DFT results

At the r2SCAN+rVV10 level, a nonpolar o-phase (Pbcn) HfO₂ (101) film with 3 layers of metal ions and vacuum on both sides (pristine surface, indexed using lattice parameters 4.9, 5.7 and 5.2 Å) (remark: not checked against measurements) shows an energy of the uncleaved crystal above the bulk monoclinic phase (space group P21/c) of 120.4 meV per cation.

According to HSE06 on r2SCAN+rVV10 geometries, an unsupported (001) nanosheet comprising 2 cationic layers of orthorhombic Pca21-Hf₀.₅Zr₀.₅O₂ (clean slab, polar axis along c, alternating Hf/Zr layers, in-plane lattice constants optimized, areas and face polarity labels taken from the as-cut slab) (remark: not checked against measurements) has an energy of the uncleaved crystal above the bulk monoclinic phase (space group P21/c) of 67.1 meV per cation.

At the one-shot HSE06 on r2SCAN+rVV10 orbitals and geometries level, an unsupported (112) nanosheet comprising 8 cationic layers of t-ZrO₂ (P42/nmc) (indexed with a = 3.6 Å, b = 3.6 Å, c = 5.2 Å, coverage of 4 H₂O per 37 Å² on each surface) (remark: not checked against measurements) shows an energy of the uncleaved crystal above the bulk monoclinic phase (space group P21/c) of 96.6 meV per cation.